Calculated properties

Crystal	Case	Method	Remark	Result
amorphous InGaZnO4	Zn atom (neighbours O at 1.89 and 1.99 Å; H at 1.57 Å; nearest metal Zn at 2.94 Å; 1.57 Å from the defect) at an O vacancy holding one H (charge +1; as H on metal; the missing O was bonded to 1 Ga and 2 Zn; nearest metals Zn at 1.8 Å, Zn at 2.6 Å, Ga at 3.5 Å, Zn at 3.6 Å and Zn at 3.6 Å)	DFT (r2SCAN)	not checked against measurements; a learned potential made the glass; includes a lasting rearrangement of the glass; without the cell's charged background, about 0.2 eV higher per unit of positive charge; with the core hole its sign may differ	initial-state Zn 1s core-level binding energy shift relative to the Zn average in the defect-free film 1.41 eV; ΔE_B(Zn 1s, initial state) with respect to the same site in the defect-free cell 1.30 eV
gas-phase dissociative electron attachment e⁻ + BMe2(OAc) → BMe(OAc) + CH3⁻	-	PBE0-D3(BJ)//ωB97X-D3(BJ)	not checked against measurements	reaction threshold energy from thermochemistry at 0 K 3.45 eV